1. cubic BAs, C substitutional on As: r2SCAN with HSE06 band edges + a hydrogenic model with r2SCAN's band mass (remark: this method missed its lab check) (0/1−) defect level above the top of the valence band 0.07 eV, (0/1−) defect level below the bottom of the conduction band 1.76 eV
2. diamond cubic Si [Fd-3m, No. 227], substitutional Mg dopant, ground-state structure at each charge state q: r2SCAN (0/1−) defect level above the top of the valence band 0.31 eV, pressure derivative of the (0/-1) level position above the valence-band maximum -3 meV/GPa, d[EC − ε(0/-1)]/dP -14 meV/GPa
3. anatase (TiO2), Y substitutional on Ti: DD-RSH-CAM (remark: this method missed its lab check) (0/1−) defect level above the top of the valence band 1.74 eV, (0/1−) defect level below the bottom of the conduction band 2.92 eV
4. wurtzite ZnO [P63mc], interstitial Fe: HSE06 (remark: a lower state may be missing; less sure for a partly filled d or f shell; the host's gap may be too narrow; this method missed its lab check) (3+/2+) defect level above the top of the valence band 0.87 eV, (3+/2+) defect level below the bottom of the conduction band 1.68 eV
5. alpha-Ge, substitutional K dopant: DD-RSH-CAM (remark: an unsure finite-size correction; a charge may not be stable; not converged with the cell's size; spin-orbit coupling matters here, and is left out; this method missed its lab check) (1−/2−) defect level above the top of the valence band 0.49 eV, (1−/2−) defect level below the bottom of the conduction band 0.22 eV, (2−/3−) defect level above the top of the valence band 0.64 eV, (2−/3−) defect level below the bottom of the conduction band 0.07 eV
6. sinoite (Si2ON2), Cl substitutional on N: DD-RSH-CAM (remark: the host's gap may be too wide) (2+/0) defect level above the top of the valence band 3.79 eV, (2+/0) defect level below the bottom of the conduction band 4.32 eV
7. rhombohedral GeTe, As in an interstitial position: r2SCAN+rVV10 with HSE06 band edges (remark: a lower state may be missing; spin-orbit coupling matters here, and is left out; a charge may not be stable; this method missed its lab check) (1+/0) defect level above the top of the valence band 0.12 eV, (1+/0) defect level below the bottom of the conduction band 0.60 eV, (0/1−) defect level above the top of the valence band 0.16 eV, (0/1−) defect level below the bottom of the conduction band 0.56 eV
8. α-GaN, Rh in an interstitial position, M_tot = 2 μ_B at q = +1, M_tot = 1 μ_B at q = 0: DD-r2SCAN (1+/0) defect level above the top of the valence band 2.29 eV, (1+/0) defect level below the bottom of the conduction band 1.40 eV
9. Mo dissolved interstitially in a-SiCN:H with 39% H, ensemble mean over amorphous models, lowest-energy site in each: r2SCAN+rVV10 on r2SCAN geometries (remark: not checked against measurements; the glass is a bond-switching model; inside a band) (3+/2+) defect level above the top of the valence band -0.48 eV
10. monoclinic HfO2, Pb substitutional on Hf, M_tot = 1 μ_B at q = -1, M_tot = 0 μ_B at q = -2: r2SCAN (remark: one charge is never the lowest (negative U); this method missed its lab check) (1−/2−) defect level above the top of the valence band 2.37 eV, (1−/2−) defect level below the bottom of the conduction band 2.22 eV
11. single fluorine atom adsorbed on a suspended GaS monolayer: r2SCAN+rVV10 (remark: the same atoms are lower as another defect; such values missed their lab check) (1+/0) defect level above the top of the valence band 1.06 eV, (1+/0) defect level below the bottom of the conduction band 1.74 eV, ε(+1/0) vs. vacuum -5.43 eV, (0/1−) defect level above the top of the valence band 1.64 eV, (0/1−) defect level below the bottom of the conduction band 1.16 eV, ε(0/-1) vs. vacuum -4.85 eV
12. beta-Si3N4, missing Si atom neighboring a missing N atom, N site with Si coordination number 3 and average bond distance 1.73 Å, supercell moment 1 μB for charge -2, 0 μB for charge -3: r2SCAN (remark: one charge is never the lowest (negative U); this method missed its lab check) (2−/3−) defect level above the top of the valence band 1.90 eV, (2−/3−) defect level below the bottom of the conduction band 3.09 eV